{"compound": "monoclinic BaCa(O2)2", "space_group": "P2_1/c", "method": "r2SCAN meta-GGA", "ΔEf [eV per atom]": -2.0}
{"compound": "Mg4B6O13", "space_group": "I-43m", "method": "HSE06 hybrid DFT", "ΔEf [eV per atom]": -2.7}
{"compound": "tetragonal Cd9Te7Se2", "space_group": "P-4m2", "method": "r2SCAN+rVV10", "ΔEf [eV per atom]": -0.5}
{"compound": "tetragonal Sr2ZrGeO6", "space_group": "I4/m", "method": "r2SCAN meta-GGA", "ΔEf [eV per atom]": -3.1}
{"compound": "Sc7Ta8N16", "space_group": "R-3m", "method": "r2SCAN meta-GGA", "ΔEf [eV per atom]": -1.7}
{"compound": "orthorhombic NaBa2Sm3Ag2O10", "space_group": "Amm2", "method": "r2SCAN meta-GGA", "ΔEf [eV per atom]": -2.4}
{"compound": "orthorhombic InAlN2", "space_group": "Pmc2_1", "method": "r2SCANh", "ΔEf [eV per atom]": -0.8}
{"compound": "tetragonal MgZnTe2", "space_group": "I-42d", "method": "r2SCAN meta-GGA", "ΔEf [eV per atom]": -0.8}
{"compound": "hexagonal Ho3Er3Ta4B20", "space_group": "P6/mmm", "method": "DFT-LDA", "ΔEf [eV per atom]": -0.8}
{"compound": "monoclinic Ti12O23(O2)", "space_group": "C2/m", "method": "r2SCAN meta-GGA", "ΔEf [eV per atom]": -3.2}
{"compound": "tetragonal Tc2Ga3Si", "space_group": "P4mm", "method": "r2SCAN meta-GGA", "ΔEf [eV per atom]": -0.3}
{"compound": "orthorhombic Ni10In2Pb3Sn4Ge10", "space_group": "Amm2", "method": "DFT (PBEsol)", "ΔEf [eV per atom]": -0.2}
{"compound": "SnGe2S3", "space_group": "P21/m", "method": "r2SCAN+rVV10", "ΔEf [eV per atom]": -0.4}
{"compound": "monoclinic tricalcium dinitride", "space_group": "C2/m", "method": "r2SCAN meta-GGA", "ΔEf [eV per atom]": -0.9, "experiment": "Ca3N2 (Ia-3): formation enthalpy -431 kJ/mol (single crystal, 298 K)"}
{"compound": "monoclinic Sc2SnS4", "space_group": "C2/m", "method": "r2SCAN+rVV10", "ΔEf [eV per atom]": -1.7}
{"compound": "hexagonal Ru2B", "space_group": "P-6m2", "method": "r2SCAN meta-GGA", "ΔEf [eV per atom]": -0.2}
{"compound": "orthorhombic La2CuInSe5", "space_group": "Cmc2_1", "method": "r2SCAN+rVV10", "ΔEf [eV per atom]": -1.5}
{"compound": "trigonal Ba3PdHf2O9", "space_group": "P-3m1", "method": "r2SCANh", "ΔEf [eV per atom]": -3.0}
{"compound": "trigonal BiCoTeO6", "space_group": "P-31c", "method": "r2SCAN meta-GGA", "ΔEf [eV per atom]": -1.3}
{"compound": "rhombohedral Ru5Rh7", "space_group": "R3m", "method": "r2SCAN meta-GGA", "ΔEf [eV per atom]": 0.0}
{"compound": "orthorhombic LiHf2N3", "space_group": "Immm", "method": "r2SCAN meta-GGA", "ΔEf [eV per atom]": -1.8}
{"compound": "cubic RhBe", "space_group": "Pm-3m", "method": "r2SCAN meta-GGA", "ΔEf [eV per atom]": -0.6}
{"compound": "triclinic Ca23PbW7PoO48", "space_group": "P1", "method": "r2SCANh", "ΔEf [eV per atom]": -2.9}
{"compound": "HfZr2C2", "space_group": "C2/c", "method": "r2SCAN meta-GGA", "ΔEf [eV per atom]": -0.8}